First-principles data

crystal  case  method  aluminum-27 nuclear quadrupole coupling eQV_zz/h [MHz]  local spin population from Voronoi analysis [electrons]
wurtzite AlN  Li-on-Al substitution, charge 0, spin 1, about Cs symmetry, nucleus: Al with 4 N at 1.87 to 1.91 Å, 1.91 Å from the atom with the most spin  r2SCAN on HSE06 geometries  5.57  -0.001